Crystal & Functional & Result \\
\hline
cubic Cs2ZrCl6(111) covered by trigonal SrMg2As2(0001) & r²SCAN+rVV10 & interfacial work of separation 0.338 J/m2; minimum atom–atom distance between film and substrate 2.82 Å; interfacial dipole energy 0.364 eV \\
bilayer BaSb2F12 & r²SCAN+rVV10 & work of adhesion 0.277 J/m2; shear stiffness Ks 26.0 GPa/nm; vertical distance between the layers' facing surface atoms 0.731 Å \\